When a Ti vacancy defect in Ba$_{2}$HfTiO$_{6}$ (space group P4mm) (in the growth limit that most favours this defect) is calculated with r2SCAN with HSE06 band edges (remark: further charges may be stable), the formation energy (E$_{F}$ = E$_{g}$/2) is 2.66 eV.